{"compound": "clean Ru(0001)", "system": "reaction Ru(tmm)(CO)3 → Ru(tmm)(CO)2* + CO* (Ru(tmm)(CO)3 = tricarbonyl(trimethylenemethane)ruthenium) at a full inhibitor layer of ethanol (bound by EtOH → C2H5O* + ½ H2; 5.7 per nm²), lateral cell area: 1.57 nm²", "method": "r2SCAN+rVV10", "remark": "the inhibitors move aside, over an unknown barrier", "net Bader charge of the reacting C atom at the TS [e]": 0.46}
{"compound": "Mo_S adjacent to V_S in the same S plane, free-standing 2H-MoS2 single layer", "method": "dielectric-dependent range-separated hybrid r2SCAN", "stable charge state at midgap Fermi level [e]": 0.00, "largest stable q (signed) [e]": 1, "lowest thermodynamically stable charge state [e]": -1}